Computed values

Calculations on a free-standing (011)-oriented film of polar orthorhombic HfO2 (Pmn21, 5 cation layers thick) (reference cell for hkl: 3.4 × 5.1 × 3.8 Å, O → NH substitutions per face: 2 per 43 Å²) with LDA on r2SCAN+rVV10 geometries (remark: not checked against measurements) yield a total energy of the corresponding bulk phase relative to the bulk m-phase (P21/c) of 101.0 meV per cation.
Calculations on an unsupported 8-cation-layer (101) slab cleaved from ferroelectric o-Hf0.5Zr0.5O2 (Pca21) (polar c axis, alternating Hf/Zr planes, 1 × (O → 2 Cl) per 37 Å² surface cell on each side) with LDA on r2SCAN+rVV10 geometries (remark: not checked against measurements) yield a total energy of the corresponding bulk phase relative to the bulk m-phase (P21/c) of 43.3 meV per cation.